Calculated properties

We ran r2SCAN on HSE06 geometries on Mn substituting for Sn (Mn_Sn) in rutile SnO₂ (charge 0, spin 3/2, about D2h symmetry, nucleus: Sn with 6 O at 2.05 to 2.08 Å, 3.15 Å from the atom with the most spin, mean of 2 alike) (remark: the isotropic part lacks core polarization) and found that its isotropic ¹¹⁹Sn hyperfine coupling a is -114 MHz and its axial ¹¹⁹Sn hyperfine coupling b (A∥ = a + 2b) is -3.19 MHz.